Simulation summary

r2SCAN ΔSCF on r2SCAN+rVV10 geometries run on hydrogen-passivated Si0.5Ge0.5(100)-2×1 surface (one H on each dimer atom), Si atom (in C3H9Si; bonded to 3 C, and to Si of the surface) of the adsorbed product of the step Si-H* + SiMe3(NMe2) → Si-SiMe3* + HNMe2, coverage 0.82 per nm² (remark: its lab check passed, but had no case like this; one random arrangement of the alloy; the product may have lower forms) finished: core-level Si 2p3/2 binding energy (from the vacuum level of the adsorbate-free surface, calibrated to one measured line) = 104.46 eV, core-level Si 2p3/2 binding-energy shift (relative to the substrate's own line) = 0.51 eV, initial-state part of the Si 2p3/2 shift (relative to the substrate's own line) = -0.62 eV, final-state (screening) part of the Si 2p3/2 shift (relative to the substrate's own line) = 1.13 eV
HSE06 ΔSCF on r2SCAN+rVV10 geometries run on dried amorphous SiO2, with strained, exposed Si and 1.4 free OH per nm², Si atom (in F3Si; bonded to 3 F, and to O of the surface) of reacted SiF4 (split into F3Si (on O) and F (on Si)), coverage 0.69 per nm² (remark: its lab check passed, but had no case like this; one small patch, and a learned potential made the glass; the surface is metastable, as it has a lower form; other products may be lower) finished: core-level Si 2p3/2 binding energy (from the vacuum level of the adsorbate-free surface, calibrated to one measured line) = 110.62 eV, core-level Si 2p3/2 binding-energy shift (relative to the substrate's own line) = 1.77 eV
PBEsol ΔSCF on r2SCAN+rVV10 geometries run on H-terminated Si(100)-(2×1) (one H per dimer atom), surface Si atom (bonded to H and 2 Si, and to P of the adsorbate; level with the adsorbate-free surface's top heavy atom) beside reacted PCl3 (split into Cl2P (on Si) and Cl (on Si)), coverage 0.85 per nm² (remark: its lab check passed, but had no case like this; other products may be lower) finished: core-level Si 2p3/2 binding energy (from the vacuum level of the adsorbate-free surface, calibrated to one measured line) = 104.31 eV, core-level Si 2p3/2 binding-energy shift (relative to the substrate's own line) = 0.32 eV
r2SCAN ΔSCF on r2SCAN+rVV10 geometries run on bare CoSi2(111), ending in a Si-Co-Si trilayer, surface Si atom (bonded to 3 Co and 3 Si, and to Si of the adsorbate; level with the adsorbate-free surface's top heavy atom; one of 2 alike) beside reacted SiH2I2 (split into SiH2 (on Co and Si) and 2 × I (on Co and Si)), coverage 0.91 per nm² (remark: its lab check passed, but had no case like this; other products may be lower) finished: core-level Si 2p3/2 binding energy (from the Fermi level, calibrated to one measured line) = 99.06 eV, core-level Si 2p3/2 binding-energy shift (relative to the substrate's own line) = -0.33 eV, initial-state part of the Si 2p3/2 shift (relative to the substrate's own line) = -0.14 eV, final-state (screening) part of the Si 2p3/2 shift (relative to the substrate's own line) = -0.19 eV
r2SCAN ΔSCF on r2SCAN+rVV10 geometries run on bare (0001) β-Si3N4, surface Si atom (bonded to 3 N, and to N of the adsorbate; 0.2 Å below the adsorbate-free surface's top heavy atom; one of 3 alike) beside intact adsorbed Hf(NMe2)4, coverage 0.67 per nm² (remark: its lab check passed, but had no case like this; the surface is metastable, as it has a lower form; partly dissociated, with a bond stretched by over 18%) finished: core-level Si 2p3/2 binding energy (from the vacuum level of the adsorbate-free surface, calibrated to one measured line) = 107.07 eV, core-level Si 2p3/2 binding-energy shift (relative to the substrate's own line) = 0.26 eV, initial-state part of the Si 2p3/2 shift (relative to the substrate's own line) = 0.31 eV, final-state (screening) part of the Si 2p3/2 shift (relative to the substrate's own line) = -0.05 eV
PBEsol ΔSCF on r2SCAN+rVV10 geometries run on clean NiSi(010) surface (indexed in Pnma with b as the shortest axis), Si atom (bonded to 2 H and I, and to Si of the surface) of intact adsorbed SiH2I2, coverage 0.89 per nm² (remark: its lab check passed, but had no case like this; the thin slab distorts; the surface is metastable, as it has a lower form; partly dissociated, with a bond stretched by over 18%; at best metastable, as a reacted form is lower) finished: core-level Si 2p3/2 binding energy (from the Fermi level, calibrated to one measured line) = 100.42 eV, core-level Si 2p3/2 binding-energy shift (relative to the substrate's own line) = 0.66 eV